Calculated properties

Crystal	System	Method	Remark	C_Q (e²qQ/h) of ¹⁷O [MHz]	Asymmetry η$_{Q}$ of the quadrupole coupling tensor
amorphous InGaZnO4 of low density (5.53 g/cm³)	O atom (bonded to 3 In; 2.91 Å from the defect) at an O vacancy holding one H (charge +1; as H on metal; the missing O was bonded to 3 In and 1 Ga; nearest metals Ga at 1.9 Å, In at 2.2 Å, In at 2.4 Å, In at 2.6 Å and Zn at 3.3 Å)	r2SCAN	such values missed their lab check; a learned potential made the glass; includes a lasting rearrangement of the glass	5.14	0.73